DFT results

- trigonal KPu2Br6 [P-31m]: r²SCAN+U calculated energy band gap 0.25 eV